## Ir(100) surface with adsorbed Ir(acac)(CO)₂, acac: acetylacetonate
optB88-vdW//rev-vdW-DF2 results
remark: the same calculation in rev-vdW-DF2 missed its lab check on binding energies
ΔG_ads (harmonic approximation, 200 °C, 10 Pa): -1.91 eV
ΔG_ads (harmonic approximation, 300 °C, 10 Pa): -1.60 eV
ΔG_ads (harmonic approximation, 400 °C, 10 Pa): -1.30 eV

## Al(N(CH3)2)F2 adsorbed on Al-terminated Ni2Al3(10-11)
rev-vdW-DF2 results
remark: this method missed its lab check on binding energies
ΔG_ads (harmonic approximation, 200 °C, 10 Pa): -1.47 eV
ΔG_ads (harmonic approximation, 300 °C, 10 Pa): -1.18 eV
ΔG_ads (harmonic approximation, 400 °C, 10 Pa): -0.90 eV